Simulation summary

Formula & Symmetry & Functional & Incompressibility [GPa] \\
\hline
CaY2SnO6 & R3 & PBEsol & 134 \\
Li2Cd2PSb & #160 & PBEsol & 50 \\
BaSrSnGe & #38 & PET-OMat-S (machine-learned potential) & 30 \\
LuAuO2 & #166 & N12 & 131 \\